Computed values

| Compound | System | Theory | Remark | Result |
|---|---|---|---|---|
| bare Ru(0001) slab | reaction Ru(tmm)(CO)3 → Ru(tmm)(CO)2* + CO* (Ru(tmm)(CO)3 = tricarbonyl(trimethylenemethane)ruthenium) at a full inhibitor layer of 3-hexyne (bound by hexyne → C6H9* + ½ H2; 3.2 per nm²), less one molecule per cell,, in-plane cell area 1.57 nm², pressure of the gas 10 Pa | transition-state theory on r²SCAN+rVV10 | not checked against measurements; from a constrained structure, not a true saddle; the inhibitors move aside, over an unknown barrier; the top may be a constrained point on the way into the layer; with estimated vibrations | log10 of the net rate per site in s⁻¹ at 150 °C, for this reaction in the absence of competing ones -8.1; log10 of the net rate per site in s⁻¹ at 250 °C, for this reaction in the absence of competing ones -6.8; log10 of the net rate per site in s⁻¹ at 350 °C, for this reaction in the absence of competing ones -5.8 |
| amorphous HfO2 with 6.7 OH per nm² | reaction C2H5O* + H2O → EtOH + OH* at a full inhibitor layer of ethanol (bound by EtOH + OH* → C2H5O* + H2O; 5.9 per nm²), 1.19 nm² cell, gas at 10 Pa | transition-state theory on rev-vdW-DF2//r²SCAN+rVV10 | r2SCAN+rVV10 missed its lab check on layers' densities and losses; one patch of a glass that a learned potential made; the reference surface relaxed to a lower form | log10 of the net rate per site in s⁻¹ at 150 °C, for this reaction in the absence of competing ones 3.9; log10 of the net rate per site in s⁻¹ at 250 °C, for this reaction in the absence of competing ones 3.5; log10 of the net rate per site in s⁻¹ at 350 °C, for this reaction in the absence of competing ones 3.1; log10 of the net rate per site in s⁻¹ at 450 °C, for this reaction in the absence of competing ones 2.9 |
| a-Al2O3 with an OH site density of 7.2 sites/nm² | reaction O-H* + HfCl4 → O-HfCl3* + HCl at a full inhibitor layer of acetic acid (bound by AcOH + OH* → C2H3O2* + H2O; 5.4 per nm²), less one molecule per cell,, in-plane cell area 1.11 nm², pressure of the gas 10 Pa | transition-state theory on HSE06-D3(BJ)//r²SCAN+rVV10 | not checked against measurements; one patch of a glass that a learned potential made; the reference layer relaxed to a lower form; the slab has a lower form; with estimated vibrations | log10 of the net rate per site in s⁻¹ at 150 °C, for this reaction in the absence of competing ones -9.8; log10 of the net rate per site in s⁻¹ at 250 °C, for this reaction in the absence of competing ones -5.4; log10 of the net rate per site in s⁻¹ at 350 °C, for this reaction in the absence of competing ones -2.5 |
| bare W(110) slab | reaction Hf(NMe2)4 → Hf(NMe2)3* + NMe2* (Hf(NMe2)4 = tetrakis(dimethylamido)hafnium) at a full inhibitor layer of butylphosphonic acid (bound by BuPO3H2 → PC4H10O3* + ½ H2; 5.4 per nm²), in-plane cell area 1.48 nm², pressure of the gas 10 Pa | transition-state theory on rev-vdW-DF2//r²SCAN+rVV10 | not checked against measurements; a structure isn't fully relaxed; a surface atom is drawn up, over an unknown barrier; from a constrained structure, not a true saddle; its electronic state is in doubt; the final products' energy is unknown; the inhibitors move aside, over an unknown barrier; with estimated vibrations | log10 of the net rate per site in s⁻¹ at 150 °C, for this reaction in the absence of competing ones -140.7; log10 of the net rate per site in s⁻¹ at 250 °C, for this reaction in the absence of competing ones -115.1; log10 of the net rate per site in s⁻¹ at 350 °C, for this reaction in the absence of competing ones -97.8 |
| amorphous Si3N4 film surface with NH2 and NH site densities of 4.3 and 4.3 nm⁻², respectively | reaction [C2H3O2]* + Mo(NtBu)2(NMe2)2 → NMe2* + [C2H3O2]Mo(NtBu)2(NMe2) (Mo(NtBu)2(NMe2)2 = bis(tert-butylimido)bis(dimethylamido)molybdenum) at a full inhibitor layer of acetic acid (bound by AcOH + NH2* → C2H3O2* + NH3; 4.3 per nm²), less one molecule per cell,, in-plane cell area 1.16 nm², pressure of the gas 10 Pa | transition-state theory on r²SCAN+rVV10 | not checked against measurements; an unconfirmed saddle; its edge-sharing tetrahedra may be unusually reactive; one patch of a glass that a learned potential made; the slab has a lower form; with estimated vibrations | log10 of the net rate per site in s⁻¹ at 150 °C, for this reaction in the absence of competing ones -23.5; log10 of the net rate per site in s⁻¹ at 250 °C, for this reaction in the absence of competing ones -20.3; log10 of the net rate per site in s⁻¹ at 350 °C, for this reaction in the absence of competing ones -18.0 |
| bare Cu(110) | reaction BuSH → SBu* + H* (by S-H scission; BuSH = butanethiol), 1.08 nm² cell, gas at 10 Pa | transition-state theory on r²SCAN+rVV10 | this method missed its lab check on sticking probabilities; assumes that the H is carried off | log10 of the net rate per site in s⁻¹ at 150 °C, for this reaction in the absence of competing ones 4.4; log10 of the net rate per site in s⁻¹ at 250 °C, for this reaction in the absence of competing ones 4.4; log10 of the net rate per site in s⁻¹ at 350 °C, for this reaction in the absence of competing ones 4.3; log10 of the net rate per site in s⁻¹ at 450 °C, for this reaction in the absence of competing ones 4.3 |
| a-SiO2 with an OH site density of 4.1 sites/nm² | reaction O-H* + MoO2Cl2 → O-MoO2Cl* + HCl at a full inhibitor layer of CF3COOH (bound by CF3COOH + OH* → C2O2F3* + H2O; 3.4 per nm²), in-plane cell area 1.45 nm², pressure of the gas 10 Pa | transition-state theory on r²SCAN+rVV10 | not checked against measurements; one patch of a glass that a learned potential made; the slab has a lower form; with estimated vibrations | log10 of the net rate per site in s⁻¹ at 250 °C, for this reaction in the absence of competing ones -9.0; log10 of the net rate per site in s⁻¹ at 400 °C, for this reaction in the absence of competing ones -7.2; log10 of the net rate per site in s⁻¹ at 550 °C, for this reaction in the absence of competing ones -6.1 |
| bare TiN(100) | reaction Mo(PhEt)2 → Mo(PhEt)* + PhEt* (Mo(PhEt)2 = bis(ethylbenzene)molybdenum) at a full inhibitor layer of butanethiol (bound by BuSH → C4H9S* + ½ H2; 5.6 per nm²), less one molecule per cell,, 1.78 nm² cell, gas at 10 Pa | transition-state theory on optB88-vdW//r²SCAN+rVV10 | not checked against measurements; a structure isn't fully relaxed; from a constrained structure, not a true saddle; its electronic state is in doubt; the final products' energy is unknown; the inhibitors move aside, over an unknown barrier; the reference layer relaxed to a lower form; with estimated vibrations | log10 of the net rate per site in s⁻¹ at 150 °C, for this reaction in the absence of competing ones -89.2; log10 of the net rate per site in s⁻¹ at 250 °C, for this reaction in the absence of competing ones -72.5; log10 of the net rate per site in s⁻¹ at 350 °C, for this reaction in the absence of competing ones -61.1 |
| clean p(2×2)-reconstructed Si0.5Ge0.5(100) surface with asymmetric dimers | reaction AsH3 → AsH2* + H*, in-plane cell area 1.22 nm², pressure of the gas 10 Pa | transition-state theory on r²SCAN+rVV10 | this method missed its lab check on sticking probabilities; a by-product's leaving isn't counted; a lower path may exist; one random arrangement of the alloy; the product can fall back, so it assumes a further step that takes 1 s | log10 of the net rate per site in s⁻¹ at 150 °C, for this reaction in the absence of competing ones 4.5; log10 of the net rate per site in s⁻¹ at 250 °C, for this reaction in the absence of competing ones 4.4; log10 of the net rate per site in s⁻¹ at 350 °C, for this reaction in the absence of competing ones 2.6; log10 of the net rate per site in s⁻¹ at 450 °C, for this reaction in the absence of competing ones 0.7 |
| a-Ta2O5 with an OH site density of 4.7 sites/nm² | reaction [C4H9S]* + MoCl5 → Cl* + [C4H9S]MoCl4 at a full inhibitor layer of butanethiol (bound by BuSH + OH* → C4H9S* + H2O; 3.1 per nm²), in-plane cell area 1.27 nm², pressure of the gas 10 Pa | transition-state theory on optB88-vdW//r²SCAN+rVV10 | not checked against measurements; a higher saddle may lie on the way; from a constrained structure, not a true saddle; in the adsorbed product the ligand only bridges to the surface; one patch of a glass that a learned potential made; other bonds change too; the products lie above the transition state; the separated products may be too high; the slab has a lower form; with estimated vibrations | log10 of the net rate per site in s⁻¹ at 250 °C, for this reaction in the absence of competing ones 4.1; log10 of the net rate per site in s⁻¹ at 400 °C, for this reaction in the absence of competing ones 4.1; log10 of the net rate per site in s⁻¹ at 550 °C, for this reaction in the absence of competing ones 4.0 |